{"formula": "monoclinic HfO2", "sg": "P21/c", "case": "Cr on Hf's site, charge 0, spin 1, about C1 symmetry, nucleus: Hf with 7 O at 2.03 to 2.24 Å, 3.09 Å from the atom with the most spin", "xc": "r²SCAN on HSE06 geometries", "remark": "hardly checked against measurements for such a metal; the isotropic part lacks core polarization", "isotropic ¹⁷⁷Hf hyperfine coupling a [MHz]": 15.0, "axial ¹⁷⁷Hf hyperfine coupling b (A∥ = a + 2b) [MHz]": 0.65}